Simulation summary

Crystal, Space group, Theory, Result
GeN4Zn2Zr, Pc, r²SCAN, computed band-gap energy 2.63 eV
Fe6MnNi (11-20), P-6m2, r²SCAN, surface energy σ 2.12 J m⁻²
HfMg2O6V2, Pnma, r²SCAN+U, K0 156 GPa
HfMg4N4, Pnnm, r²SCAN+rVV10, crystal density 5.01 g/cm3; energy relative to competing phases 78 meV per atom; atomisation energy per atom 4.91 eV/atom